Computed values

## bare Ru(0001) slab, C atom (in C6H5CoO; bonded to H, 2 C and Co; one of 5 alike) of reacted CoCp(CO)2 (split into C6H5CoO (on Ru) and CO (on Ru)), θ = 0.99 nm⁻²
RPBE ΔSCF on r2SCAN+rVV10 geometries results
remark: its lab check passed, but had no case like this; other products may be lower
BE(C 1s) relative to the Fermi edge with single-line experimental calibration: 284.22 eV

## gas-phase dissociation FeCpEt(CO)⁺ → FeCpEt⁺ + CO
ωB97M-V//ωB97X-D3(BJ) results
remark: not checked against measurements; a ground state's spin is unsure; a structure keeps a stray imaginary mode
reaction energy for dissociation at 0 K: 1.29 eV

## aqueous reaction Si(OH)3-NHSiH3 + F⁻ (Si–N cleavage, SiN_x cluster model), no further explicit waters, etchant at 1 mol/L, associative path
ωB97M-V/SMD//B3LYP-D4 results
remark: this method missed its lab check; the change with temperature is unreliable; with so few waters the separated reactants lie too high, so the etchant seems too reactive; ωB97M-V's Si-N barriers are far below those from measured etch rates
Gibbs free energy barrier at 80 °C (largest rise from the reactants or any preceding minimum): 79.6 kJ/mol
log10 k (Eyring, per bond, k in s⁻¹, 80 °C, 1 M etchant): 1.1

## dissociation of adsorbed Al(CH3)I into adsorbed AlI and CH3 on the Al-terminated Al3Ti(110) surface
harmonic transition-state theory on RPBE//rev-vdW-DF2 results
log10 kf(200 °C) in s⁻¹: 7.5
log10 kf(300 °C) in s⁻¹: 8.3
log10 kf(400 °C) in s⁻¹: 8.9
log₁₀(k_−1/s⁻¹), reverse step, per site with θ = 1 for each reacting adsorbate, T = 300 °C: 11.2

## 6-atom Cu cluster on bare Ta-terminated θ-TaN(0001), lowest total energy among the structures sampled, no cluster-surface reaction
RPBE results
remark: the same calculation in r2SCAN+rVV10 missed its lab check; a larger cell may hold a lower, longer shape
energy gain per atom on clustering of isolated adatoms (positive if clustering is favourable): 0.12 eV
energy required to detach a single atom from the cluster onto the bare surface as an isolated adatom: 0.17 eV
excess energy per atom relative to the bulk metal: -0.38 eV
E_bind per atom, free-atom reference (positive = stable): 3.42 eV
fragmentation energy into adsorbed clusters of 4 and 2 atoms: 0.30 eV
fragmentation energy into adsorbed clusters of 3 and 3 atoms: 0.29 eV

## Si4O5N2 on Si(001), Si atom (bonded to 1 O at 1.64 Å, 1 N at 1.74 Å and 2 Si at 2.37 to 2.38 Å; 1.4 Å from the defect's centre; 1.1 Å into the amorphous Si4O5N2 from the interface) at an O vacancy (charge 0; 1.3 Å into the amorphous Si4O5N2 from the interface) in a stack
HSE06 ΔSCF results
remark: atoms' shifts narrowly missed their lab check; one small model of the interface; the frozen core made Si's shifts 12% too large in test molecules
Si 2p chemical shift relative to the same atom in the absence of the defect: -0.60 eV

## amorphous Ta2O5 film surface with an areal OH density of 4.7/nm², reaction O-H* + MoCl5 → O-MoCl4* + HCl at a full inhibitor layer of butanethiol (bound by BuSH + OH* → C4H9S* + H2O; 3.1 per nm²), A = 1.27 nm², P = 10 Pa
transition-state theory on r2SCAN+rVV10 results
remark: not checked against measurements; from a constrained structure, not a true saddle; one patch of a glass that a learned potential made; the reference layer relaxed to a lower form; the slab has a lower form; with estimated vibrations
log10 A (s⁻¹), reaction from the adsorbed state, 400 °C: 13.0
log10 of the forward rate constant from the adsorbed state (s⁻¹) at 400 °C: 6.4

## In2O3 in the amorphous phase, In atom (bonded to 5 O; 3.87 Å from the defect) at an O vacancy (charge +2; the missing O was bonded to 4 In; nearest metals In at 2.2 Å, In at 2.5 Å, In at 2.9 Å, In at 3.0 Å and In at 3.6 Å)
r2SCAN meta-GGA results
remark: such values missed their lab check, which had only other elements; a learned potential made the glass
¹¹⁵In quadrupole coupling C_Q (eQV_zz/h): 261 MHz
EFG tensor asymmetry: 0.63

## bare W(110) slab, N atom (bonded to 2 C and Hf, and to W of the surface; one of 3 alike) of intact adsorbed HfCp(NMe2)3, θ = 0.88 nm⁻²
PBEsol ΔSCF on r2SCAN+rVV10 geometries results
remark: its lab check passed, but had no case like this
BE(N 1s) relative to the Fermi edge with single-line experimental calibration: 399.05 eV

## SiHMe3 adsorbed on bare C54-TiSi2(001), not dissociated, surface concentration 0.64E14 cm-2
r2SCAN+rVV10 results
remark: the thin slab distorts; the surface is metastable, as it has a lower form; at best metastable, as a reacted form is lower in r2SCAN+rVV10
adsorption-induced deformation energy of the surface: 0.01 eV
energy cost of distorting the adsorbate from its free geometry to its adsorbed geometry: 0.05 eV
interaction energy of the deformed adsorbate and surface: -0.95 eV
non-local van der Waals contribution to the adsorption energy: -0.32 eV

## gas-phase reaction PMe2I → PMe2 + I
ωB97M(2)//PBE0-D3(BJ) results
bond dissociation enthalpy at 298 K: 231.2 kJ/mol

## aqueous cleavage of the B-N bond of B(OH)2-NHB(NH2)2 (a cluster model of boron nitride) by HF, explicit solvation by 3 further H2O, 1 mol dm⁻³ etchant, by an associative mechanism
DLPNO-CCSD(T)/CBS//B3LYP-D4 plus ωB97M-V/SMD solvation results
remark: this method missed its lab check
Gibbs free energy barrier at 25 °C (largest rise from the reactants or any preceding minimum): 69.3 kJ/mol
log10 k (Eyring, per bond, k in s⁻¹, 25 °C, 1 M etchant): 0.7